Calculated properties

Calculations on a freestanding (001)-oriented antipolar Pbca HfO2 thin film with a thickness of 2 cation layers (indices in the a, b, c = 10.0, 5.2, 5.0 Å setting, adsorbate-free) with PBEsol on r2SCAN+rVV10 geometries (remark: not checked against measurements) yield an E_rel of the parent crystal (reference: bulk monoclinic P21/c) of 42.3 meV per cation.